Computed values

crystal & system & theory & remark & mean ICOHP of the intact back bonds to C before the modification (surface Si bonded to 1 Cl of the added atoms) [eV] & mean ICOHP of the intact back bonds to C after the modification (surface Si bonded to 1 Cl of the added atoms) [eV] \\
\hline
4H-SiC(0001), with one OH on each top Si atom, after replacing 6.1 OH per nm² by Cl & 0.98 nm² cell & r2SCAN+rVV10 & from a provisional projection; on the hexagonally stacked one of this polytype's two terraces; the starting surface has a lower form & -7.24 & -7.11 \\